At the r2SCAN+rVV10 level, aluminum-doped Hf0.5Zr0.5O2 in the polar Pca2_1 phase, Al on 6.25% of cation sites with compensating V_O on 1.56% of O sites ((111) layer under equibiaxial strain of -1%, one Hf15Zr15Al2O63 special quasi-random cell, domain-wall-free switching through Pbcm with oxygen displaced across the cation layers) (remark: not checked against measurements) shows a ΔEsw (switching barrier) of 135.3 meV per formula unit, a total energy change on polarization reversal with the dopant configuration frozen of 11.1 meV per formula unit, a half the switched polarization along c of 72.2 μC cm⁻² and a spontaneous polarization in the film thickness direction of 42.7 μC cm⁻².

At the r²SCAN level, wurtzite AlN doped with Sc (50% of all cation sites), with the dopants filling adjacent c-planes in sequence (free of stress, Al24Sc24N48 per cell, coherent 180° polarization switching through the hexagonal layered form) (remark: not checked against measurements) shows a ΔEsw (switching barrier) of 42.2 meV per formula unit and a total energy change on polarization reversal with the dopant configuration frozen of 0.0 meV per formula unit.

According to r2SCAN+rVV10, Sr and Ti co-doped wurtzite GaN (8.33% and 8.33% of cation sites, respectively) (zero stress, single Ga40Sr4Ti4N48 SQS, homogeneous polarization switching via the nonpolar h-BN-like phase) (remark: not checked against measurements) has a ΔEsw (switching barrier) of 395.4 meV per formula unit, a total energy change on polarization reversal with the dopant configuration frozen of 14.2 meV per formula unit and a half the switched polarization along c of 126.9 μC cm⁻².

At the PBEsol level, polar orthorhombic (space group No. 29) Hf0.5Zr0.5O2 co-substituted with Y (6.25% of cation sites) and Ge (3.12% of cation sites) plus compensating O-site vacancies (1.56% of O sites) (zero external stress, single Zr15Hf14Y2GeO63 SQS cell, concerted ferroelectric switching by O migration across the cation layers via Pbcm) (remark: not checked against measurements) shows a ΔEsw (switching barrier) of 140.5 meV per formula unit, a total energy change on polarization reversal with the dopant configuration frozen of 7.3 meV per formula unit and a half the switched polarization along c of 69.0 μC cm⁻².

At the HSE06 on r2SCAN+rVV10 geometries level, Ca and Hf co-doped wurtzite GaN (8.33% and 8.33% of cation sites, respectively) (zero stress, single Ga40Ca4Hf4N48 SQS, homogeneous polarization switching via the nonpolar h-BN-like phase) (remark: not checked against measurements) shows a ΔEsw (switching barrier) of 347.0 meV per formula unit.

According to PBEsol, beryllium-doped Hf0.5Zr0.5O2 in the polar Pca2_1 phase, Be on 3.12% of cation sites with compensating V_O on 1.56% of O sites (zero stress, single Zr16Hf15BeO63 SQS, lowest-energy unconstrained switching path found, 32 f.u. reversed) (remark: not checked against measurements) has a ΔEsw (switching barrier) of 27.9 meV per formula unit.

At the LDA level, Mg and Ta co-doped wurtzite AlN (8.33% and 4.17% of cation sites, respectively) (zero stress, single Al42Mg4Ta2N48 SQS, homogeneous polarization switching via the nonpolar h-BN-like phase) (remark: not checked against measurements) shows a ΔEsw (switching barrier) of 142.9 meV per formula unit, a total energy change on polarization reversal with the dopant configuration frozen of 3.3 meV per formula unit and a half the switched polarization along c of 130.8 μC cm⁻².

At the r²SCAN level, Mg and Nb co-doped wurtzite GaN (4.17% and 2.08% of cation sites, respectively) (zero stress, single Ga45Mg2NbN48 SQS, homogeneous polarization switching via the nonpolar h-BN-like phase) (remark: not checked against measurements) shows a ΔEsw (switching barrier) of 437.3 meV per formula unit, a total energy change on polarization reversal with the dopant configuration frozen of 0.4 meV per formula unit and a half the switched polarization along c of 131.9 μC cm⁻².

According to HSE06 on r2SCAN+rVV10 geometries, HfO2 (Pca2₁) (coherent (nucleation-free) switching through Pbcm, oxygen shifting across the cation planes, (011) film, +1% biaxial strain) (remark: not checked against measurements) has a ΔEsw (switching barrier) of 201.9 meV per formula unit.

At the LDA level, polar orthorhombic (Pca21) ZrO2 with Sn on 3.12% of the cation sites (stress-free, one quasi-random Zr31SnO64 cell, lowest unconstrained path found for polarization reversal in 32 formula units) (remark: not checked against measurements) shows a ΔEsw (switching barrier) of 35.9 meV per formula unit.

According to PBEsol, Ce-substituted Pca2₁ ZrO2, 6.25% of cation sites ((111) film with εxx = εyy = 0% in the film plane, one Zr30Ce2O64 SQS supercell, all polar units switched together via the tetragonal phase) (remark: not checked against measurements) has a ΔEsw (switching barrier) of 32.3 meV per formula unit, a total energy change on polarization reversal with the dopant configuration frozen of 2.4 meV per formula unit and a half the switched polarization along c of 51.5 μC cm⁻².

According to PBEsol, aluminum-doped HfO2 in the polar Pca2_1 phase, Al on 6.25% of cation sites with compensating V_O on 1.56% of O sites (stress-free, one SQS (Hf30Al2O63), homogeneous switching, polar layers become spacers and spacers become polar) (remark: not checked against measurements; another path to the same state is lower) has a ΔEsw (switching barrier) of 75.4 meV per formula unit.

At the r²SCAN level, indium-doped HfO2 in the polar Pca2_1 phase, In on 18.8% of cation sites with compensating V_O on 4.69% of O sites (zero external stress, single Hf26In6O61 SQS cell, concerted ferroelectric switching by O migration across the cation layers via Pbcm) (remark: not checked against measurements) shows a ΔEsw (switching barrier) of 190.4 meV per formula unit, a total energy change on polarization reversal with the dopant configuration frozen of -1.2 meV per formula unit and a half the switched polarization along c of 71.3 μC cm⁻².

According to r²SCAN, nickel-doped HfO2 in the polar Pca2_1 phase, Ni on 3.12% of cation sites with compensating V_O on 1.56% of O sites (zero stress, single Hf31NiO63 SQS, homogeneous polarization switching via the tetragonal phase) (remark: not checked against measurements; the tetragonal structure is distorted) has a ΔEsw (switching barrier) of 72.5 meV per formula unit, a total energy change on polarization reversal with the dopant configuration frozen of 20.7 meV per formula unit and a half the switched polarization along c of 48.3 μC cm⁻².

According to LDA, polar orthorhombic (Pca21) Hf0.5Zr0.5O2 with Fe on 18.8% of the cation sites and compensating vacancies on 4.69% of the O sites (stress-free, one quasi-random Hf13Zr13Fe6O61 cell, uniform polarization reversal with oxygen crossing the cation planes, through Pbcm) (remark: not checked against measurements; an electronic state is unsure) has a ΔEsw (switching barrier) of 122.3 meV per formula unit and a total energy change on polarization reversal with the dopant configuration frozen of 36.1 meV per formula unit.

According to r2SCAN+rVV10, Ce-substituted Pca2₁ ZrO2, 18.8% of cation sites (zero stress, single Zr26Ce6O64 SQS, lowest-energy unconstrained switching path found, 32 f.u. reversed) (remark: not checked against measurements) has a ΔEsw (switching barrier) of 7.5 meV per formula unit.